* CaGe$_2$PtSi in I4mm, Sc$_\text{Ca}$, sublattice concentration 1/5: LDA (remark: doubtful: it includes the strain energy of another functional's geometry) substitution energy 0.83 eV
* C in R$\bar{3}$m, P$_\text{C}$ (site 1 of 2), sublattice concentration 1/64: MACE-MPA-0 (machine-learned potential) (remark: doubtful: it includes the strain energy of another functional's geometry) substitution energy 2.73 eV